| formula | space group | system | functional | result |
|---|---|---|---|---|
| tetragonal MgMnTe2 (magnesium manganese telluride) | P-4m2 | iron at the manganese position (FeMn), 1 in 8 | DFT (PBE) | total spin moment ms of the cell 1 Bohr magnetons; maximum atom-resolved spin moment 4.164 Bohr magnetons |
| GeSi3O8 | Cmmm | Nb substituting for Ge, 1 in 4 | DFT (PBEsol) | total spin moment ms of the cell 1 Bohr magnetons; maximum atom-resolved spin moment 0.754 Bohr magnetons |
| L12 MnPt3 | Pm-3m | (111) surface plane, 20.1 Å film | r2SCAN meta-GGA | DOS within ~0.2 eV of EF 0.709 states/eV per atom; DOS spin polarization near EF 9.20 %; maximum atom-resolved spin moment 4.193 Bohr magnetons |
| monoclinic SnGeSi | C2/m | (100) surface plane, 6.2 Å film, hydrogen-capped | HSEsol | theoretical minimum direct band gap 1.739 eV |
| sulvanite-type copper tantalum selenide | - | neutral missing copper atom (VCu), 32-atom cell, from the pure elements | DFT (PBEsol) | defect formation energy 1.10 eV |
| tetragonal GeSi11 | P-4m2 | - | DFT (PBEsol) | formation enthalpy 0.01 eV atom⁻¹ |
| Ga2AlPSb2 | P3m1 | Ge substituting for Sb (next to 1 Al and 3 Ga), 1 in 8 | r2SCAN meta-GGA | DOS within ~0.4 eV of EF 0.151 states/eV per atom |
| BaCaF4 | R-3m | - | PW91 | theoretical band-gap energy 6.60 eV |